Computed values

According to r2SCAN+rVV10, the etch step (*Ge)(*GeH)2Ge• + CH2F2(g) → (*Ge)(*GeH)2GeF + CH2F(g) (the dangling bond taking F from CH2F2) on Ge(110), with one H on each top Ge atom (1.36 nm² cell) (remark: its k-points omit Γ, so the gap may be too wide) has a HOMO level of the slab before the etch step (E_vac = 0) of -4.88 eV, a lowest unoccupied level of the slab relative to the vacuum level before reaction of -4.07 eV and a highest occupied energy level of the slab relative to vacuum after the reaction step and removal of any gaseous product of -5.18 eV.
At the PBEsol with a finer k-mesh on r2SCAN+rVV10 geometries level, an orthorhombic (Pca2_1) Hf0.5Zr0.5O2(001) ferroelectric capacitor with W(110) electrodes at zero bias (8 cation planes thick, ordered alloy, bcc W strained to fit the film, abrupt single-domain model, polarization counted from cubic fluorite, with 1/6 O removed for each outermost cation at its top interface, at the top electrode) (remark: the same calculation in r2SCAN+rVV10 missed its lab check; includes any change in the interface's bonding) shows a switching-induced shift of the electron injection barrier (P away from minus toward the electrode) of -0.33 eV.
At the r2SCAN+rVV10 level, a Hf atom (in C8H26HfN4; bonded to 4 N, and to 2 O of the surface) of reacted Hf(NMe2)4 (turned into C8H26HfN4 (with H2 from the slab, on O)) on hydroxylated m-ZrO2(001) at a bridging OH coverage of 7.5 nm⁻² (adsorbed at a surface density of 0.93 × 10¹⁴ per cm²) (remark: other products may be lower) shows a minimum bond distance r_min(Hf–N) of 2.06 Å, a longest Hf–N bond of 2.40 Å, a d_min(Hf_ads–O_surf) of 2.02 Å, a d_max(Hf–O) to the surface of 2.31 Å and a vertical distance above the highest heavy atom of the adsorbate-free surface of 1.7 Å.
At the r²SCAN level, an O vacancy with added S near the interface of amorphous Al2O3 on β-Ga2O3(-201) (1.1 Å into the β-Ga2O3 from interface 1) (remark: one site in one model; the same calculation in HSE06 missed its lab check) shows a (+2/0) defect level above EV of β-Ga2O3 of 0.86 eV.
At the DD-PBE0 on HSE06 geometries level, zirconium replacing hafnium next to interstitial oxygen in ferroelectric orthorhombic hafnium oxide (charge +1, spin 1/2, about C1 symmetry, nucleus: O with 3 Hf at 2.12 to 2.21 Å and 1 Zr at 2.30 Å, 2.55 Å from the atom with the most spin) (remark: this charge is never the stable one; the electron may be partly the host's own) shows an isotropic ¹⁷O HFCC of -3.71 MHz, an anisotropic part b of the ¹⁷O hyperfine interaction (A∥ = a_iso + 2b) of -2.92 MHz, a ¹⁷O NQCC of -1.22 MHz and a local spin population from Voronoi analysis of 0.015 electrons.
At the r²SCAN level, tellurium replacing arsenic next to the arsenic vacancy in aluminum arsenide (charge state 0) (remark: leaves out electrons in basins with no nucleus) shows a net Bader charge of one aluminum atom located 1.8 Å from the centre of the defect of 1.03 e, an Al Bader charge averaged over 2 atoms located 2.8 Å from the center of the defect of 1.32 e, an Al Bader charge averaged over 2 atoms located 3.4 Å from the center of the defect of 1.97 e, an As Bader charge averaged over 2 atoms located 3.5 Å from the center of the defect of -1.99 e, an As Bader charge averaged over 2 atoms located 3.6 Å from the center of the defect of -1.99 e and a net Bader charge of one aluminum atom located 3.8 Å from the centre of the defect of 1.62 e.
At the r2SCAN+rVV10 level, the reaction Ge-Se + NH3 → Ge-NH2 + H-Se of one molecule with one Ge-Se bond in a-GeSe (at one 2.43 Å bond picked for a low transition state, with the attacked Ge bonded to 2 Se and 2 Ge, and the leaving Se to 2 Ge at an angle of 94° to the bond, before the molecule comes) (remark: a learned potential made the glass) shows a Bader charge on Ge at the site of attack of 0.51 e and a partial charge (Bader) on the leaving Se of -0.52 e.
According to optB88-vdW on rev-vdW-DF2 geometries, an ordered monolayer of the sulfonic acid C4H10O3S (R-SO3H → RSO3* + H*, R = butyl, H* on a surface anion) on bare wurtzite ZnO(10-10) (3.98 molecules per nm², 2 per cell) (remark: not checked against measurements) has a reaction energy per molecule relative to the uncoated surface and gas-phase molecules (negative = favorable) of -3.05 eV.
According to HSE06 on r2SCAN geometries, an In atom (bonded to 5 O at 2.07 to 2.21 Å) in amorphous In-Ga oxide (In:Ga = 1:2) (defect-free, quenched sample 8) (remark: such values missed their lab check, which had only other elements; a learned potential made the glass; the sign means little, as η is near 1) has a nuclear quadrupole interaction constant C_Q(¹¹⁵In) of -197 MHz.
At the PBEsol level, the band of the O-H stretch of weakly hydrogen-bonded OH bonded to two La (mixed with the O-H stretch of OH bonded to three La; one mode per cell) on La2O3(0001) (hexagonal, hydroxylated, 10.0 OH/nm²) (cell area 1.2 nm²) (remark: such values missed their lab check in r2SCAN+rVV10; one of several forms of this termination) shows a harmonic frequency of 3680 cm-1.
According to PBEsol on HSE06 geometries, interstitial Co in diamond cubic Si [Fd-3m] (charge 0, spin 1/2, about D3d symmetry, nucleus: Si with 4 Si at 2.35 to 2.36 Å, 7.05 Å from the atom with the most spin, mean of 12 alike) (remark: not HSE06's ground state; another electronic state than HSE06's; not a gapped ground state in this method; the isotropic part lacks core polarization) has an isotropic part of the ²⁹Si hyperfine tensor of 0.41 MHz and a ²⁹Si dipolar hyperfine coupling T (A∥ = a_iso + 2T) of -0.12 MHz.
At the HSE06 level, an O vacancy near the interface of Si2N2O on Si(001) (1.9 Å into the amorphous Si2N2O from interface 1, at a site bonded to 2 Si) (remark: one site in one model; a metastable level; this method missed its lab check) shows a ΔQ = (Σ mi ΔR_i²)^½ between charge states +2 and +1 of 3.2 amu^½ Å.
At the HSE06 on r2SCAN geometries level, the P-4m2 phase of InAlP2 in which tin substitutes for 12.5% of the indium atoms (1.4×10²¹ dopants per cm³) (ordered alloy, periodically repeated neutral dopants, lattice constants fixed at the undoped r2SCAN values, no SOC) (remark: not checked against measurements; unreliable, as the coarse k-mesh may polarize the carriers falsely) shows a total magnetic moment per dopant of 0.99 Bohr magnetons, a local spin moment m_Sn of 0.15 Bohr magnetons and a magnetic moment on the ligands of Sn of 0.24 Bohr magnetons.
According to r2SCAN+rVV10, SiH2Cl2 adsorbed on hydroxylated MgO(111), with 13.1 bridging OH per nm² (coverage 1.09 per nm², intact) (remark: at best metastable, as a reacted form is lower in r2SCAN+rVV10; a bond of the surface opens) has a shortest Si-O bond length between adsorbate and surface of 1.70 Å, a closest H···Cl hydrogen-bonding contact, surface O-H as donor of 2.20 Å, a largest change in Si-Cl bond length on adsorption of 0.349 Å and a largest change in Si-H bond length on adsorption of -0.005 Å.
At the r2SCAN+rVV10 level, a substrate-free film of 6 cation layers cut parallel to (001) from crystalline GeO2 of the α-PbO2 structure type (Pbcn) (indices defined for lattice constants 4.3, 5.3, 4.8 Å, nothing adsorbed) (remark: not checked against measurements) shows an effective coordination number in cation layer 1 from the surface, averaged over both faces of 4.8.
At the harmonic transition-state theory on r2SCAN+rVV10//rev-vdW-DF2 level, the surface step chd* → cyclo[CH2CHCHCHCHCH]* + H* on the Ru(0001) surface carrying 2.9 preadsorbed CH2CHCH2 per nm² (1.02 nm² cell, chd: 1,3-cyclohexadiene) (remark: the same calculation in rev-vdW-DF2 missed its lab check on clean surfaces' barriers; may be too fast, as any rise to the separated fragments isn't counted) shows a log₁₀ of the forward rate constant kf (s⁻¹) at 200 °C of 11.9, a log₁₀ of the forward rate constant kf (s⁻¹) at 300 °C of 12.2 and a log₁₀ of the forward rate constant kf (s⁻¹) at 400 °C of 12.3.
According to RPBE, Ag at the coincidence interface of Ru(0001) with Ti-terminated TiN(111) (one solute atom per 1.01 nm², matched at 16:13 surface cells, rotated by 13.9°, TiN strained by 0.3% and 0.3%) (remark: the same calculation in r2SCAN missed its lab check; an idealized interface, with no sites tried inside the TiN; the conductor would break within itself first) has a Rice-Wang ΔW_sep per solute, solute retained on the cleaved TiN surface (< 0 embrittling) of -1.75 eV.
According to HSE06, P on N's site next to interstitial Ga in wurtzite GaN [P63mc] (net spin 0 μB at charge +3 and 1 μB at charge +2, in a metastable form at charge +2) (remark: one charge is never the lowest (negative U)) has a (2+/3+) charge transition level above the VBM of 2.24 eV and a (2+/3+) charge transition level below the CBM of 0.97 eV.
At the r2SCAN on r2SCAN+rVV10 geometries level, an O atom (in C4H10AlO4; bonded to O and C) of the adsorbed product of the step O-AlMe(OiPr)* + O3 → O-AlMe(OCMe2-OOOH)* (earlier: AlMe2(OiPr) monomer binds at O-H and loses Me as CH4) on hydroxylated alpha-phase Al2O3 (0001) with 15.3 × 10¹⁴ bridging OH groups per cm² (adsorbed at a surface density of 0.73 × 10¹⁴ per cm²) (remark: the product may have lower forms; less sure, as electrons probably drifted into a level that the hole pulls down) shows a final-state Bader charge of O, including the core-hole charge of -0.28 e and an adsorbate Bader electron gain in the core-hole state (overstates charge transfer) of 0.10.
According to r2SCAN+rVV10//rev-vdW-DF2, *NH2NH → *NHNH + *H over Pt(111) (remark: the same calculation in rev-vdW-DF2 missed its lab check) has a barrier height from the adsorbed reactant to the transition state of 1.01 eV.
According to r²SCAN, the recoil ejection of MoCl from the surface of initially bare Mo(110), then modified (added Cl: 4.8 per nm²) (kick along the outward normal to the group MoCl as a whole with ligands that it shared with its neighbours, which has 10 Mo-Mo, 1 Mo-Cl and 2 Cl-Mo bonds to the surface and whose Mo lies 1.82 Å below the highest atom, 0.84 nm² cell at 0 K) has an avg. Bader charge (bonded Cl neighbors, pre-kick) of -0.60 e and an avg. Bader charge (bonded Mo neighbors, pre-kick) of 0.11 e.
According to r²SCAN, a Ga atom (bonded to 4 O; 3.91 Å from the defect) at interstitial H (charge -1; as a hydroxyl; nearest metals Ga at 2.4 Å, Ga at 2.5 Å, Zn at 2.8 Å, Ga at 2.8 Å and Zn at 3.3 Å) in gallium zinc oxide (amorphous, 1 Ga per 2 Zn) (remark: such values missed their lab check; a learned potential made the glass; it may ionize in a larger cell; metals trap two of the electrons, and in HSE06 such forms are almost never as stable as charge +1; includes a lasting rearrangement of the glass) has a ⁷¹Ga C_Q of 11.0 MHz and an electric-field-gradient (EFG) asymmetry η of 0.78.
According to PBEsol + Kubo-Greenwood, random substitution of iridium by zinc in cubic iridium [Fm-3m] (N_defects/N_sites = 5.8/100, static ions, directional average) has a residual resistivity ρ0 of 23.4 μΩ-cm and a residual resistivity per unit defect concentration of 4.1 μΩ cm per % of sites.
At the r2SCAN with HSE06 band edges level, chromium replacing cerium in ceria (CeO2) [Fm-3m] (remark: a charge may not be stable; this method missed its lab check on levels) shows a ZPL (h⁺ capture at q = 0) of 1.88 eV, a reorganization energy for hole capture by the q = 0 defect of 1.02 eV, an average phonon energy ⟨ħω⟩ for hole trapping at a defect of charge 0 of 52 meV, a classical barrier ΔEb for non-radiative hole capture in the 0 charge state of 0.19 eV and a 300 K emission peak width (FWHM) for capture of a VBM hole by the 0 charge state of 0.62 eV.